Computed values

r2SCAN predicts that an Si atom occupying an W site in amorphous W₃₆Si₁₄N₅₀ (sample mean, one value per site) (remark: not checked against measurements; a learned potential made the glass; the glass settled further at some sites; some hops differ from the host atom's; sites were chosen for an easy hop of the host's atom) has a solute–vacancy binding energy for an adjacent W vacancy (positive = attraction) of 0.59 eV.
r²SCAN+rVV10 gives the reaction Si(nBu)(OH)3 → Si(nBu)(OH)2* + OH* (Si(nBu)(OH)3 = butyltrihydroxysilane) on Mo (110), bare (in-plane cell area 1.12 nm²) a Bader atomic charge of the Si atom taking part in the reaction, at the transition state of 2.09 e and a Bader atomic charge of the O atom taking part in the reaction, at the transition state of -1.30 e.
B2GP-PLYP-D3(BJ)//ωB97X-D3(BJ) predicts that electron-impact ion-pair formation from gas-phase Fe(CO)₃(N₂) producing Fe(CO)₃⁻ and N₂⁺ (remark: not checked against measurements; spin-contaminated; a ground state's spin is unsure) has a thermochemical threshold Eth(0 K) of 14.44 eV.
r2SCAN predicts that V_{Sr} in antiferrodistortive strontium titanate (in the q = -2 charge state) has a Bader charge on a single O atom at 4.8 Å from the defect centre of -1.32 e.
ωB97X-D3(BJ) gives gaseous AgF2 (name: silver difluoride) a q_Hirshfeld(Ag) of 0.79 e, a net charge on each F atom from Hirshfeld population analysis of -0.40 e, an integrated spin density on the Ag atom (Hirshfeld partitioning) of 0.75 and a Hirshfeld spin density on each fluorine atom of 0.12.
HSE06 gives an interstitial H defect in the near-interface region of a HfO₂/SiO₂/Si₀.₅Ge₀.₅(001) stack with the Si₀.₅Ge₀.₅ strained to match Si (0.3 Å into the Si0.5Ge0.5 from interface 1, the upper (001) face of Si0.5Ge0.5 against SiO2, bonded to 1 Ge + 1 Si at charge +1, bonded to 1 Si at charge -1) (remark: one site in one model; a metastable level; a lower state of another sort isn't counted; this method missed its lab check) an ε(+1/0) − E_VBM, Si₀.₅Ge₀.₅ of 0.43 eV, a trap depth below the Si₀.₅Ge₀.₅ conduction band edge, +1/0 transition of 0.31 eV, a thermodynamic transition level ε(+1/0) relative to the valence band maximum of amorphous SiO₂ of 4.92 eV, an energy from the +1/0 transition level up to the amorphous SiO₂ CBM of 2.55 eV, a thermodynamic transition level ε(+1/0) relative to the valence band maximum of amorphous HfO₂ of 4.14 eV and an energy from the +1/0 transition level up to the amorphous HfO₂ CBM of 1.42 eV.
rev-vdW-DF2 gives a 4-atom Au cluster on the bare, p(2×2)-reconstructed Si(100) surface with buckled dimers (most stable cluster geometry obtained, surface reaction not included) (remark: the same calculation in r2SCAN+rVV10 missed its lab check; rests on an intact structure that is metastable against reacting with the surface) a per-atom energy with the bulk metal as zero of 0.01 eV, an average binding energy per atom of the supported cluster, free-atom reference (positive = bound) of 3.36 eV and an E_frag (2 + 2 atoms, fragments adsorbed) of -0.10 eV.
rev-vdW-DF2//r²SCAN+rVV10 gives the reaction [C6H5N]H* + Ru(EtCp)2 → [C6H5N]Ru(EtCp)* + EtCpH (Ru(EtCp)2 = bis(ethylcyclopentadienyl)ruthenium) at a full inhibitor layer of aniline (bound by aniline → C6H6N* + ½ H2; 3.4 per nm²) on bare WC(0001), ending in W (0.88 nm² cell) (remark: not checked against measurements) an energy of the transition state with respect to the separated reactants of 1.13 eV, a reaction energy from the separated reactants to the adsorbed products of 0.47 eV and an E(separated products) − E(separated reactants) of 1.90 eV.
ωB97M-V//ωB97X-D3(BJ) predicts that gaseous NiO(OH) (name: hydroxooxonickel) (remark: a ground state's spin is unsure; spin-contaminated) has an energy of the relaxed cation relative to the cation at the neutral geometry of -0.07 eV.
HSE06 on r²SCAN geometries predicts that an In atom (bonded to 5 O; to 6 O without the defect; 2.69 Å from the defect) at an O vacancy holding one H (charge +1; as H on metal; the missing O was bonded to 3 In and 1 Zn; nearest metals Zn at 2.0 Å, In at 2.1 Å, In at 2.2 Å, In at 2.7 Å and Zn at 2.8 Å) in amorphous In-Zn oxide (In:Zn = 1:3) (remark: such values missed their lab check, which had only other elements; a learned potential made the glass) has a C_Q(¹¹⁵In) of 168 MHz.
r²SCAN+rVV10 predicts that Cl₂ adsorbed on Ir(111)-(2×2)-O with 0.25 ML O in fcc hollows (molecular adsorption, coverage 0.98 nm⁻²) (remark: at best metastable, as a reacted form is lower in r2SCAN+rVV10) has a slab deformation energy of 0.06 eV, a deformation energy of the adsorbate of 0.43 eV, an interaction energy of the deformed adsorbate and surface of -1.59 eV, a dispersion component of the adsorption energy from the nonlocal correlation functional of -0.30 eV, an adsorption-induced change in zero-point energy of 0.01 eV and a highest harmonic ν̃ of the adsorbate of 288 cm^-1.
HSE06 on r²SCAN geometries gives an O atom (bonded to 1 In and 2 Zn; 3.46 Å from the defect) at an O vacancy (charge 0; the missing O was bonded to 1 In, 1 Ga and 2 Zn; nearest metals Ga at 1.7 Å, In at 1.8 Å, Zn at 2.5 Å, Zn at 2.6 Å and Ga at 3.4 Å) in amorphous InGaZnO4 (cooled at 270 K/ps) (remark: such values missed their lab check; a learned potential made the glass) a nuclear quadrupole coupling constant C_Q of ¹⁷O of 5.09 MHz.
HSE06 predicts that V_O near the orthorhombic Hf₀.₅Zr₀.₅O₂(100)/amorphous SiO₂ interface (1.8 Å into the orthorhombic Hf0.5Zr0.5O2 from interface 1, total charge 0, reaction: the O vacancy + H2 → 2 H on its cations) (remark: one path at one site in one model; an end point may not be fully relaxed; the path dips below its end; not checked against measurements) has a final-state energy on the reaction path, measured from the unreacted neutral site and isolated H₂ of -0.98 eV.
ωB97X-D3(BJ) gives gaseous Si(NMe2)3(OEt) (name: tris(dimethylamino)(ethoxy)silane) a vibrational zero-point energy of 8.790 eV.
HISS predicts that oxygen interstitial defect in a-In-Ga-O, In/Ga = 1/2 (at a site where it rests at charge 0 as a peroxide ion, with O bonded to Ga at 1.90 Å, Ga at 1.97 Å, and O bonded to In at 2.15 Å, In at 2.26 Å) (remark: a learned potential made the glass; not checked against measurements, and a related check on crystals missed; a single hole may be bound too weakly; one site in one model) has an effective electron correlation energy (U) of -1.08 eV.
r²SCAN+rVV10 predicts that an m-HfO₂ (001) slab in vacuum (P21/c, 6 cation layers) (after in-plane lattice relaxation, areas referred to the as-cut slab, bare surfaces) (remark: not checked against measurements) has an avg. bond length (cation layer no. 1 from the surface, top/bottom avg.) of 2.045 Å, an avg. bond length (cation layer no. 2 from the surface, top/bottom avg.) of 2.103 Å and an avg. bond length (cation layer no. 3 from the surface, top/bottom avg.) of 2.107 Å.
PBEsol gives the antipolar Pbca phase of ZrO₂ (pinned to the (111) surface mesh of the polar phase at 0% biaxial strain, own lowest-energy film orientation) (remark: not checked against measurements) a film energy relative to the polar orthorhombic phase (Pca2_1) film of -10.6 meV per formula unit.
rev-vdW-DF2 predicts that bond cleavage in Mo(NH₂)F₆* yielding Mo(NH₂)F₅* and F* on the Mo/N-terminated (001) facet of β-phase Mo₂N (remark: this method puts whole depositions too far uphill) has a reaction energy with each species adsorbed separately of -0.99 eV.
PBEsol on r²SCAN geometries gives a single interstitial Ru atom in a-Si₄O₅N₂ (in charge state +1, EF = (E_VBM + E_CBM)/2, averaged over the most favourable site per cell) (remark: not checked against measurements; a learned potential made the glass) a dissolution energy relative to bulk Ru of 4.36 eV and a solution energy with a gas-phase Ru atom as reference of -3.40 eV.
B2GP-PLYP-D3(BJ)//ωB97X-D3(BJ) predicts that the gas-phase dissociative ionization e⁻ + MoCl2 → MoCl + Cl⁺ + 2 e⁻ (remark: not checked against measurements) has a thermochemical threshold Eth(0 K) of 16.84 eV.
B2GP-PLYP-D3(BJ)//ωB97X-D3(BJ) gives the gas-phase ion-pair formation e⁻ + CH2=C=O → CO⁺ + CH2⁻ + e⁻ (parent molecule: ketene) (remark: not checked against measurements) a thermochemical threshold Eth(0 K) of 16.85 eV.
optB88-vdW//rev-vdW-DF2 gives Ti(NH)I₃* + H* → Ti(NH)I₂* + HI* on TiN(100) (N/Ti termination) (remark: the same calculation in rev-vdW-DF2 missed its lab check; only an estimate, as no saddle converged; the top lies below the separated reactants or products) an Ea relative to separately adsorbed reactants of 1.65 eV.
r²SCAN+rVV10 gives the Ag(100) surface carrying 0.8 adsorbed bromine atoms per nm², with no termination before adsorption (1.33 nm² slab cell) a N_broken (back bonds, per cell) of 0.0.
HSE06 ΔSCF on r²SCAN geometries gives a Ga atom (with a share of the trapped electrons; neighbours O at 1.86, 1.89 and 1.94 Å; nearest metal In at 2.71 Å; 1.7 Å from the defect) at an O vacancy (charge 0; the missing O was bonded to 3 In and 1 Ga; nearest metals In at 1.7 Å, Ga at 1.7 Å, In at 2.6 Å, In at 2.8 Å and In at 3.5 Å) in amorphous mixed oxide of indium, gallium and zinc in the atomic proportions 3:1:1 (remark: not checked against measurements; a learned potential made the glass) an EB(Ga 2p) − ⟨EB(Ga 2p, defect-free film)⟩ of -0.49 eV.
dielectric-dependent range-separated hybrid r²SCAN gives a vacancy of Mo in free-standing monolayer MoSSe (Janus 2H) (remark: such values missed their lab check) a (0/+) donor level above the valence band of 0.40 eV, a donor ionization energy (0/+) of 2.19 eV, a (+1/0) charge transition level relative to the vacuum level of -5.93 eV, an acceptor ionization energy (−/0) of 1.41 eV, a (−/0) acceptor level below the conduction band of 1.18 eV and a (0/-1) charge transition level relative to the vacuum level of -4.93 eV.
B2GP-PLYP-D3(BJ)//ωB97X-D3(BJ) gives the gas-phase dissociative ionization e⁻ + SnMe3(OPh) → SnMe2(OPh) + CH3⁺ + 2 e⁻ (remark: not checked against measurements) a thermochemical threshold Eth(0 K) of 12.65 eV.
r2SCAN gives F on O's site in alpha-quartz SiO2 (P3221) (charge +1) a Bader charge on a single Si atom at 1.7 Å from the defect centre of 3.23 e, a Bader charge on a single Si atom at 1.8 Å from the defect centre of 3.23 e, an average Bader charge of 6 O atoms 2.6 Å from the defect center of -1.60 e, a Bader charge on a single O atom at 3.4 Å from the defect centre of -1.61 e, an average Bader charge of 4 O atoms 3.5 Å from the defect center of -1.62 e and a Bader charge on a single Si atom at 3.6 Å from the defect centre of 3.24 e.
r2SCAN gives N at the coincidence interface of Mo(110) with N-terminated wurtzite AlN(000-1) (1 solute per 0.84 nm², 6:5 surface unit cell match, twist angle 19.5°, AlN strain 1.4% and -0.6%) (remark: not checked against measurements; an idealized interface, with no sites tried inside the AlN) a ΔEFS of an interstitial solute, bulk Mo site to Mo fracture surface (negative if bound) of -2.48 eV.
r²SCAN+rVV10//rev-vdW-DF2 gives SiH₃OC(CH₃)(CHC(CH₃)(O))(a) → acac(a) + SiH₃(a) on CoSi (100) with Co/Si termination (acac: acetylacetonate) (remark: the same calculation in rev-vdW-DF2 missed its lab check; a lower, chelated state may have been missed; it probably has a faster way to split; the slab's lower magnetic state isn't used) an activation barrier relative to the adsorbed reactant of 1.17 eV.
optB86b-vdW on r²SCAN geometries predicts that Ge_{Sc} in cubic scandium trialuminide (Al₃Sc) (Pm3̄m, #221) (chemical potentials bounded by the elemental phases or spontaneous vacancy formation, competing compounds not considered) (remark: not checked against measurements) has a solution energy of Ge under Al-rich conditions, relative to bulk Ge of 1.23 eV and a solution energy of Ge under Sc-rich conditions, relative to bulk Ge of 3.15 eV.
LAK + Landauer transport predicts that the hcp Ru(0001) / FeB-type HfSi(010) junction (listed from the bottom up, matched at 12:2 surface cells, strained by up to 1.7%, each crystal's close-packed rows turned from the last one's by 1°) (remark: the same calculation in r2SCAN missed its lab check on sharp joins of pure metals; an idealized interface; may not be converged) has a Sharvin-corrected specific resistance of 5.27 fΩ m², a mean electron reflection probability for incidence from the lower Ru of 92.5 %, a mean electron reflection probability for incidence from the upper HfSi of 44.0 % and a ballistic Landauer conductance per unit area of 0.1294 ×10¹⁵ S/m².
a mean-field microkinetic model on r²SCAN+rVV10//rev-vdW-DF2 (worse than guessing on published processes) predicts that the Rh(Me-amd)(CO)₂/H₂O process for thermal Rh ALD on Rh(111) (doses: 10 Pa for 2 s then 100 Pa for 10 s, with 5 s purges, Me-amd: N,N'-dimethylacetamidinate) (remark: this model missed its lab check; the model has no sink for the precursor's carbon, so any that stays limits growth; the slab's lower magnetic state isn't used; self-limited growth, with solid C favoured) has a net Rh GPC at 300 °C of 3.3 atoms/nm².